Computed values

crystal	space group	case	functional	remark	result
CaLaAgS3	P21/m	-	PET-OMat-S (machine-learned potential)	-	minimum optical phonon frequency ω_min at the Γ point (imaginary modes negative) 52.01 cm⁻¹; mean κ_lat (T = 300 K) 1.311 W m-1 K-1; lattice thermal conductivity (κ_xx + κ_yy + κ_zz)/3 at 300 K with one isotope per element 1.314 W m-1 K-1
AuAlSe2	I-42d, No. 122	on the lattice of AgAlSe2	TASK	-	calculated E_gap 1.25 eV
CdHg2Zn2S5	I-4m2, No. 119	-	PBEsol	-	bulk modulus B 67 GPa
Al3N2P	Imm2, No. 44	+0.8% biaxial strain in the (001) plane	PBEsol	without LO-TO splitting	highest Γ-point phonon frequency 650 cm⁻¹
NiAgCu3Al2	Cm, No. 8	-	HSE06	doubtful: the cell and its end members may not have kept one structure	mixing enthalpy with respect to C2/m Ag2Cu3Al2 and C2/m Ni2Cu3Al2 7.470 meV per atom
HfSn2Te6	P-3m1, No. 164	-	optB88-vdW	-	calculated E_gap 0.00 eV
In2SeBr2Cl2	Fmmm, No. 69	-	r2SCAN+SOC	-	CBM effective mass 0.70 mₑ
Sr4Te3	R-3m	at 1.5 GPa	PET-OMat-S+D3(BJ) (machine-learned potential)	without LO-TO splitting	highest Γ-point phonon frequency 157 cm⁻¹